rutile O2Sn, V_{Sn}, charge -4, atom: Sn with 6 O at 1.95 to 2.15 Å, 3.1 Å from the defect by r²SCAN => Sn Bader charge q (ground state) 2.57 e, Sn Bader charge variation ΔQ with respect to the perfect lattice -0.01 e